bare ruthenium(0001), inhibitor layer of thiophene (bound by thiophene → C4H4S*), A = 1.57 nm² per cell
functional: optB88-vdW//r²SCAN+rVV10
remark: r2SCAN+rVV10 missed its lab check on layers' densities and losses
reaction energy per added molecule from 0 to 0.6 per nm²: -3.59 eV
reaction energy per added molecule from 0.6 to 1.3 per nm²: -3.38 eV
reaction energy per added molecule from 1.3 to 1.9 per nm²: -3.34 eV

OH-terminated amorphous SiO2 (4.1 OH nm⁻²), inhibitor layer of CF3C2H4SH (bound by CF3C2H4SH + OH* → C3H4SF3* + H2O), A = 1.45 nm² per cell
functional: HSE06-D3(BJ)//r²SCAN+rVV10
remark: r2SCAN+rVV10 missed its lab check on layers' densities and losses; one patch of a glass that a learned potential made; the full layer is unfavourable at 200 °C and 100 Pa; the slab has a lower form; this layer may not form
reaction energy per added molecule from 2.8 to 3.4 per nm²: 0.52 eV
reaction energy per added molecule from 3.4 to 4.1 per nm²: 0.95 eV

OH-terminated amorphous HfO2 (6.7 OH nm⁻²), inhibitor layer of butyl(dimethylamino)dimethylsilane (bound by SiMe2(nBu)(NMe2) + H* → SiC6H15* + C2H7N), A = 1.19 nm² per cell
functional: rev-vdW-DF2//r²SCAN+rVV10
remark: r2SCAN+rVV10 missed its lab check on layers' densities and losses; one patch of a glass that a learned potential made
reaction energy per added molecule from 0 to 0.8 per nm²: -1.23 eV
reaction energy per added molecule from 0.8 to 1.7 per nm²: -0.99 eV
reaction energy per added molecule from 1.7 to 2.5 per nm²: -0.82 eV
reaction energy per added molecule from 2.5 to 3.3 per nm²: -0.33 eV

bare Mo(110), inhibitor layer of butanoic acid (bound by nPrCOOH → C4H7O* + O* + ½ H2), 1.54 nm² cell
functional: r²SCAN+rVV10
remark: this method missed its lab check on layers' densities and losses; the first product reacted further
reaction energy per added molecule from 0 to 0.7 per nm²: -4.09 eV
reaction energy per added molecule from 0.7 to 1.3 per nm²: -4.13 eV
reaction energy per added molecule from 1.3 to 2 per nm²: -4.06 eV
reaction energy per added molecule from 2 to 2.6 per nm²: -3.63 eV
reaction energy per added molecule from 2.6 to 3.3 per nm²: -2.97 eV
reaction energy per added molecule from 3.3 to 3.9 per nm²: -2.83 eV

bare Cu(111), ordered monolayer of the phosphonic acid C18H39O3P (R-PO(OH)2 → RPO3* + H2, R = octadecyl)
functional: rev-vdW-DF2
remark: not checked against measurements; a small difference, which magnifies errors
differential reaction energy per molecule from 3.64 to 4.55 molecules/nm² (negative = favorable): -3.7 eV

bare platinum(111), inhibitor layer of acetic acid (bound by AcOH → C2H3O2* + ½ H2), A = 1.67 nm² per cell
functional: RPBE//r²SCAN+rVV10
remark: r2SCAN+rVV10 missed its lab check on layers' densities and losses
reaction energy per added molecule from 4.8 to 6 per nm²: 0.99 eV
reaction energy per added molecule from 6 to 6.6 per nm²: 1.38 eV
reaction energy per added molecule from 6.6 to 7.2 per nm²: 1.92 eV
reaction energy per added molecule from 7.2 to 7.8 per nm²: 3.67 eV

adsorbate-free Cu2O(111), ordered monolayer of the phosphonic acid C18H39O3P (R-PO(OH)2 → RPO3H* + H*, R = octadecyl, H* on a surface anion)
functional: r²SCAN+rVV10 on rev-vdW-DF2 geometries
remark: not checked against measurements; a non-stoichiometric surface may be more stable; a small difference, which magnifies errors; at one density or more, not every molecule is bonded to the surface; at one density or more, protons moved, so the layer isn't quite the equation's product; at one density or more, includes a rearrangement of the surface
differential reaction energy per molecule from 3.23 to 4.84 molecules/nm² (negative = favorable): -3.4 eV

β-Si3N4(0001) with 6.0 OH and 6.0 NH per nm², inhibitor layer of (dimethylamino)trimethylsilane (bound by SiMe3(NMe2) + H* → SiC3H9* + C2H7N), 1.50 nm² cell
functional: rev-vdW-DF2//r²SCAN+rVV10
remark: r2SCAN+rVV10 missed its lab check on layers' densities and losses; the slab has a lower form
reaction energy per added molecule from 0 to 0.7 per nm²: -0.94 eV
reaction energy per added molecule from 0.7 to 1.3 per nm²: -0.97 eV
reaction energy per added molecule from 1.3 to 2 per nm²: -0.99 eV
reaction energy per added molecule from 2 to 2.7 per nm²: 0.10 eV